{"compound": "K3ScSi2O7", "space_group": "#194", "method": "PBE0", "calculated least direct gap [eV]": 6.00, "density [g/cm³]": 2.93, "energy above competing phases [meV/atom]": -37}
{"compound": "delafossite LaCuO2", "space_group": "#166", "method": "HSE06", "calculated least direct gap [eV]": 3.94, "calculated band gap with spin-orbit coupling [eV]": 3.86}